Calculated properties

crystal  system  method  remark  segregation energy relative to the most stable bulk Mo site (negative = bound) [eV]
interstitial oxygen impurity at an asymmetric coincidence boundary (Σ33, 33.6°) with (-2 -13 5)/(-3 -3 2) planes in bcc molybdenum  site no. 37 of 90 in order of increasing energy from a machine-learning potential, 0.72 solutes per nm²  DFT-r2SCAN  not checked against measurements  -1.77